First-principles data

We ran MACE-MPA-0+D3(BJ) (machine-learned potential) on a nanosheet of BiSbSTe$_{2}$ [R3m, no. 160] (2 monolayers) and found that its cleavage energy E$_{cl}$ is 0.48 J/m². We ran PBEsol on a substitutional phosphorus impurity at the carbon site (site 1 of 2) in ordered Sn$_{0.25}$Si$_{0.75}$C [R3m, no. 160] (1 in every 16, with -0.5% equibiaxial strain parallel to (111) in the ordered crystal's frame) and found that its cell parameter a is 6.364 angstrom, its cell length c is 7.957 angstrom, its mean dopant-site bond length (CN = 4) is 2.226 angstrom and its relative change in volume per atom is 1.407 %. When the neutral antimony self-interstitial in In$_{6}$SbAs$_{4}$P [Cm, no. 8] (supercell of 36 atoms) is calculated with PBEsol, the maximum host-atom displacement is 1.363 angstrom. We ran PBE on a substitutional bromine impurity at the tellurium site in cubic SnTe (1/16 substitution) (remark: doubtful: it includes the strain energy of another functional's geometry) and found that its substitution energy is 0.04 eV. We ran PBEsol on the (001) surface of W3GeSi5 [C2] (13.3 Å film) and found that its ⟨d$_{NN}$⟩ is 2.501 angstrom, its distance between the top and bottom atomic planes of the slab is 11.28 angstrom and its shortest interatomic distance d$_{min}$ is 2.431 angstrom. When the (0 0 1) MnP-type PdGe surface [Pnma, no. 62] (thickness t = 6.2 Å) is calculated with r²SCAN+D3(BJ)-ATM, the density of states N(E) averaged over approximately E$_{F}$ ± 0.2 eV is 0.487 states/eV per atom. When a thin film exposing the (010) face of TiGeSi (approximately 8 Å thick, indexed in the ordered unit cell, with C on the outermost Ge sites) is calculated with PW91, the calculated bandgap is 0.00 eV. We ran HSE06@PBE on the (11$\bar{2}$0) ordered Mg$_{0.25}$Cd$_{0.25}$Zn$_{0.5}$S surface [P3m1, no. 156] (thickness t = 9.8 Å) and found that its E$_{vac}$ − E$_{CBM}$ is 3.35 eV.